DFT results

We ran DFT-PBEsol on Cd<sub>Li</sub> (3-fold site) in rhombohedral Li<sub>2</sub>TiTeO<sub>6</sub> (R3) (1 in 8) and found that its ΔE<sub>sub</sub> is 3.0 eV.

We ran r2SCAN+rVV10 on monoclinic SnSi<sub>3</sub>O<sub>8</sub> (C2) and found that its computed maximum gap around the Fermi energy is 4.195 eV and its computed energy separation between the highest filled and lowest empty states is 4.195 eV.

We ran PET-OMAD-S (machine-learned potential) on Te<sub>Se</sub> in trigonal La<sub>3</sub>BiSe<sub>2</sub> (P-3m1) (1 in 8) and found that its ΔE<sub>sub</sub> is 1.0 eV.

When HfSn3S7Se (Cm) is calculated with HSE06+D3(BJ), the computed maximum gap around the Fermi energy is 0.799 eV and the computed energy separation between the highest filled and lowest empty states is 0.799 eV.